tetragonal CsIrO4 in No. 88 / r2SCAN / ΔEf -0.93 eV atom⁻¹
rhombohedral Y4MgAl2 in No. 166 / r2SCAN / largest sphere-integrated spin magnetic moment 0.17 μ_B
LiUI4Cl2 in C2 / r2SCAN+rVV10 / volume 36.4 A^3/atom
orthorhombic ordered Hg0.25Cd0.75Se in No. 31 / r2SCAN+rVV10 / volume 28.6 A^3/atom
tetragonal MgZrNi2Bi2 in No. 122 / r2SCAN / energy above hull (E_hull) 0.0 meV atom⁻¹ / cohesive energy 3.96 eV atom⁻¹ / D_calc 8.99 g cm⁻³ / formation energy per atom including spin-orbit coupling -0.371 eV atom⁻¹
KNaZnP2O7 in P21/c / r2SCAN / mh* (∥ b) 4.4 m_0 / valence-band hole effective mass at an angle of 19° to c 45 m_0
orthorhombic La2IrS5 in No. 55 / r2SCAN / sulfur 3p band centre (filled states only, Fermi level at zero) -2.82 eV
triclinic C15H10ClFO2S in No. 2 / HSE06 / computed smallest valence-to-conduction band separation at the same k-point 3.36 eV / computed energy gap including spin-orbit interaction 3.36 eV